Computed values

r2SCAN with HSE06's shift predicts that Ge$_{24}$Ag$_{19}$Se$_{37}$S$_{20}$ glass (remark: a learned potential made the glass; this method failed a lab check: Tauc gap, between like materials) has a theoretical Tauc bandgap E$_{g}$ of 1.24 eV.

r2SCAN with HSE06's shift predicts that 50HfO$_{2}$–19.1Al$_{2}$O$_{3}$–12.5Lu$_{2}$O$_{3}$–18.4SiO$_{2}$ glass (mol%) (remark: a learned potential made the glass) has a theoretical Tauc bandgap E$_{g}$ of 5.77 eV and a n (λ = 633 nm) of 1.885.

r2SCAN with HSE06's shift predicts that 55.2ZrO$_{2}$–14.9La$_{2}$O$_{3}$–16.1SiO$_{2}$–13.8TiO$_{2}$ glass (mol%) (remark: a learned potential made the glass) has a theoretical Tauc bandgap E$_{g}$ of 4.57 eV and a n (λ = 633 nm) of 2.076.

r2SCAN with HSE06's shift predicts that 71HfO$_{2}$–24TiO$_{2}$–5SiO$_{2}$ glass (mol%) (remark: a learned potential made the glass) has a theoretical Tauc bandgap E$_{g}$ of 4.47 eV and a n (λ = 633 nm) of 2.114.

r2SCAN with HSE06's shift gives Si$_{0.63}$B$_{0.37}$O$_{0.691}$N$_{0.749}$ glass (remark: a learned potential made the glass) a theoretical Tauc bandgap E$_{g}$ of 4.96 eV and a n (λ = 633 nm) of 1.727.

r2SCAN with HSE06's shift predicts that Hf$_{0.78}$Al$_{0.22}$O$_{1.446}$N$_{0.296}$ glass (remark: a learned potential made the glass) has a theoretical Tauc bandgap E$_{g}$ of 4.15 eV and a n (λ = 633 nm) of 2.153.

r2SCAN with HSE06's shift gives amorphous Si42Al23Zr23Sr12 oxynitride with 44% N (remark: a learned potential made the glass) a theoretical Tauc bandgap E$_{g}$ of 3.78 eV and a n (λ = 633 nm) of 1.973.

r2SCAN with HSE06's shift gives As$_{24}$Se$_{76}$ glass (remark: a learned potential made the glass; this method failed a lab check: Tauc gap, between like materials) a theoretical Tauc bandgap E$_{g}$ of 1.50 eV.

r2SCAN with HSE06's shift predicts that 66.7SiO$_{2}$–26.7Y$_{2}$O$_{3}$–6.7Li$_{2}$O glass (mol%) (remark: a learned potential made the glass) has a theoretical Tauc bandgap E$_{g}$ of 6.37 eV and a n (λ = 633 nm) of 1.705.

r2SCAN with HSE06's shift gives 79Ta$_{2}$O$_{5}$–21Ga$_{2}$O$_{3}$ glass (mol%) (remark: a learned potential made the glass) a theoretical Tauc bandgap E$_{g}$ of 4.69 eV and a n (λ = 633 nm) of 2.055.

r2SCAN with HSE06's shift gives 43.9Ta$_{2}$O$_{5}$–56.1SiO$_{2}$ glass (mol%) (remark: a learned potential made the glass) a theoretical Tauc bandgap E$_{g}$ of 4.93 eV and a n (λ = 633 nm) of 1.840.

r2SCAN with HSE06's shift gives amorphous Si54Zn34Ge12 oxide (remark: a learned potential made the glass) a theoretical Tauc bandgap E$_{g}$ of 4.72 eV and a n (λ = 633 nm) of 1.616.

r2SCAN with HSE06's shift predicts that Al$_{0.62}$B$_{0.2}$Si$_{0.18}$O$_{0.636}$N$_{0.636}$ glass (remark: a learned potential made the glass) has a theoretical Tauc bandgap E$_{g}$ of 4.70 eV and a n (λ = 633 nm) of 1.832.

r2SCAN with HSE06's shift gives Si$_{0.53}$Ca$_{0.36}$La$_{0.11}$O$_{0.665}$N$_{0.614}$ glass (remark: a learned potential made the glass) a theoretical Tauc bandgap E$_{g}$ of 4.19 eV and a n (λ = 633 nm) of 1.903.

r2SCAN with HSE06's shift gives amorphous La59Si30Al11 oxide (remark: a learned potential made the glass) a theoretical Tauc bandgap E$_{g}$ of 5.78 eV and a n (λ = 633 nm) of 1.867.

r2SCAN with HSE06's shift gives amorphous Hf52Nb37Ta11 oxide (remark: a learned potential made the glass) a theoretical Tauc bandgap E$_{g}$ of 4.33 eV and a n (λ = 633 nm) of 2.128.